Calculated properties

Q: What does HSE06, on the structure from r2SCAN+rVV10 give for BSb (boron antimonide) in #216?
A: The ε∞ (HSE06) is 10.20.